Crystal  Space group  Method  Result
I2V  No. 227  r²SCAN+U+rVV10  maximum on-site magnetic moment 2.71 μB; volume magnetization μ0M 0.00 T; energy advantage of parallel spin alignment over the best alternative arrangement -1 meV per magnetic atom
AcMnGe  P63/mmc  r2SCAN meta-GGA  maximum on-site magnetic moment 3.90 μB; volume magnetization μ0M 0.00 T; unsigned degree of spin polarisation at EF 0.0 %; energy advantage of parallel spin alignment over the best alternative arrangement -70 meV per magnetic atom
BaIN2V  No. 20  r²SCAN+rVV10  magnetization M 0.00 μ_B/atom
CoK2Se2  No. 72  r2SCAN meta-GGA  maximum on-site magnetic moment 2.30 μB; volume magnetization μ0M 0.00 T; energy advantage of parallel spin alignment over the best alternative arrangement -104 meV per magnetic atom
Rb3SbSe4  I-43m  r²SCAN+rVV10  relative mass taken up as O2 in the first step 6.3 %
A15 V3Pd  Pm-3n  DFT (PBE)  magnetization M 0.00 μ_B/atom
Ni2FeAl  I4/mmm  r2SCAN meta-GGA  density 7.16 g/cc; E_hull (compound itself excluded from the hull) 48 meV/atom; cohesive energy (E_coh) 4.74 eV per atom; DOS at EF 1.02 per eV per atom
HfNO2Y  No. 19  r2SCAN meta-GGA  density 8.12 g/cc; E_hull (compound itself excluded from the hull) 54 meV/atom; cohesive energy (E_coh) 7.31 eV per atom